First-principles data

Calculations on CsLiCdTe2 (I-4m2) with MS2 yield a direction-averaged hole mass m_h (harmonic mean) of 0.521 m₀.
With TASK, we obtain for Al6PAs5 (C2) a direction-averaged hole mass m_h (harmonic mean) of 0.320 m₀.
Calculations on Zn3Si2GeP6 (C2) with r²SCAN yield a direction-averaged hole mass m_h (harmonic mean) of 0.267 m₀, a Hill shear modulus of 57.51 GPa, a modulus of elasticity (Hill average) of 142.5 GPa, a mixing enthalpy with respect to P-4m2 ZnGeP2 and P-4m2 ZnSiP2 of -0.539 meV per atom, a ν_VRH of 0.239 and a longitudinal sound speed in the polycrystalline material of 6.750 km/s.
Calculations on Rb2Ag2CdHgSe4 (C222) with r²SCAN (remark: doubtful) yield a direction-averaged hole mass m_h (harmonic mean) of 1.463 m₀.
With PBEsol, we obtain for BaBiBO4 (C2/m) (remark: doubtful) a direction-averaged hole mass m_h (harmonic mean) of 2.498 m₀.
With r²SCAN, we obtain for Sb2TaVO8 (Cm) a direction-averaged hole mass m_h (harmonic mean) of 3.380 m₀.
Calculations on RbKScSbTe4 (P2/m) with PBEsol (remark: doubtful) yield a direction-averaged hole mass m_h (harmonic mean) of 0.285 m₀.
Calculations on Ca2MoN3 (P-1) with r²SCAN (remark: doubtful) yield a direction-averaged hole mass m_h (harmonic mean) of 1.482 m₀.
Calculations on La2LuScO6 (P3m1) with r²SCAN+rVV10 (remark: doubtful) yield a direction-averaged hole mass m_h (harmonic mean) of 2.396 m₀.
With HISS, we obtain for SrCuInS3 (P21/m) (remark: doubtful) a direction-averaged hole mass m_h (harmonic mean) of 0.991 m₀.
With r²SCAN, we obtain for Ga2Al8P4Sb5As (C2) a direction-averaged hole mass m_h (harmonic mean) of 0.230 m₀ and a mixing enthalpy with respect to Imm2 GaAl4P2As3 and Imm2 GaAl4P2Sb3 of 11.73 meV per atom.
Calculations on a sheet of CdCl2 (R-3m) (3 layers) with rev-vdW-DF2 (remark: doubtful) yield a direction-averaged hole mass m_h (harmonic mean) of 4.486 m₀.
Calculations on YInI6 (C2) with MS1 yield a direction-averaged hole mass m_h (harmonic mean) of 1.261 m₀.
With r²SCAN, we obtain for AlGa2S3 (Cm) a direction-averaged hole mass m_h (harmonic mean) of 0.997 m₀.
Calculations on a 2D sheet of YZnPS (R-3m) (1 layer) with rev-vdW-DF2 yield a direction-averaged hole mass m_h (harmonic mean) of 0.208 m₀.
With MS0, we obtain for SiGeC4N8 (P-43m) (remark: doubtful) a direction-averaged hole mass m_h (harmonic mean) of 1.062 m₀.
With r²SCAN+D3(BJ), we obtain for ScSbSe2Te (Cm) a direction-averaged hole mass m_h (harmonic mean) of 0.295 m₀.
With BLYP+D3(BJ), we obtain for Ca4SbTe2Br (Cccm) a direction-averaged hole mass m_h (harmonic mean) of 0.343 m₀.
Calculations on Ag2SiSe3 (Cmc21) with PBEsol yield a direction-averaged hole mass m_h (harmonic mean) of 0.609 m₀, a Hill shear modulus of 14.74 GPa, a modulus of elasticity (Hill average) of 40.49 GPa, a ν_VRH of 0.374 and a longitudinal sound speed in the polycrystalline material of 3.626 km/s.
Calculations on a 2D sheet of PbZnSeTe (P3m1) (2 layers) with rVV10 yield a direction-averaged hole mass m_h (harmonic mean) of 0.193 m₀.
With r²SCAN+D4, we obtain for InAl5As6 (C2) a direction-averaged hole mass m_h (harmonic mean) of 0.253 m₀.
With PBEsol, we obtain for InAl3GaP3As2 (Cm) a direction-averaged hole mass m_h (harmonic mean) of 0.252 m₀ and a mixing enthalpy with respect to Imm2 InAl4P3As2 and Imm2 InGa4P3As2 of 4.769 meV per atom.
With LDA, we obtain for MgPbBr4 (P2/m) a direction-averaged hole mass m_h (harmonic mean) of 0.984 m₀.
With SG4, we obtain for LiCuHPS4 (P1) (remark: doubtful) a direction-averaged hole mass m_h (harmonic mean) of 1.327 m₀.
Calculations on a 2D sheet of Janus SnSSe (P3m1) (2 layers) with r²SCAN+D3(BJ) yield a direction-averaged hole mass m_h (harmonic mean) of 0.424 m₀.
With rev-vdW-DF2, we obtain for Sn3Ge3N8 (Imm2) a direction-averaged hole mass m_h (harmonic mean) of 0.772 m₀.
Calculations on Cs2TlAs (Amm2) with r²SCAN yield a direction-averaged hole mass m_h (harmonic mean) of 2.361 m₀.
With r²SCAN+SOC, we obtain for BaAg2SiS2Te2 (C2) a direction-averaged hole mass m_h (harmonic mean) of 0.472 m₀.
Calculations on La3YNi4O10 (Pm) with PBEsol (remark: doubtful) yield a direction-averaged hole mass m_h (harmonic mean) of 5.707 m₀.
With N12, we obtain for CsAu2As (Cmcm) (remark: doubtful) a direction-averaged hole mass m_h (harmonic mean) of 0.624 m₀.
With PBEsol, we obtain for Ca4GeS5 (I4) a direction-averaged hole mass m_h (harmonic mean) of 0.591 m₀ and a median optical excitation energy of 4.876 eV.
Calculations on Li3SbO4 (P2/c) with r²SCAN (remark: doubtful) yield a direction-averaged hole mass m_h (harmonic mean) of 1.849 m₀.